Simulation summary

With r²SCAN, we obtain for orthorhombic CaLaInSn [Pmmm, No. 47] an unsigned quadrupole coupling constant (QCC) of La of 36.5 MHz, a highest nuclear quadrupole resonance frequency of lanthanum of 7.80 MHz, an electric field gradient (EFG) V$_{zz}$ at indium nuclei of -19.1 ×10²¹ V/m², a (V$_{xx}$ − V$_{yy}$)/V$_{zz}$ at the In site of 0.24, an unsigned quadrupole coupling constant (QCC) of In of 356 MHz and a highest nuclear quadrupole resonance frequency of indium of 59.1 MHz.
Calculations on orthorhombic CuScSnTeSe$_2$ [Cmcm, No. 63] with r²SCAN yield a heat of formation of -0.86 eV atom⁻¹.